First-principles data

- silicon vacancy close to the Si(001)/HfO₂ interface, 0.3 Å into the Si from interface 1, the upper (001) face of Si against HfO2, at a site bonded to 2 O + 2 Si, Fermi level at the VBM of Si, against Si: HSE (remark: one site in one model; includes a wider rearrangement of the stack; not checked against measurements) formation energy (charge 0) 2.74 eV
- bare W(110) surface, reaction Mo(CO)6 → Mo(CO)5* + CO* at a full inhibitor layer of pyrrole (bound by pyrrole → C4H4N* + ½ H2; 4.7 per nm²), less one molecule per cell,, 1.48 nm² cell: r²SCAN+rVV10 (remark: not checked against measurements; from a constrained structure, not a true saddle) transition-state energy (relative to the separated reactants) -0.61 eV, activation barrier (from the adsorbed state) 0.32 eV, shift of the transition-state energy by the inhibitor (inhibited less uninhibited surface, each at its best site) 4.99 eV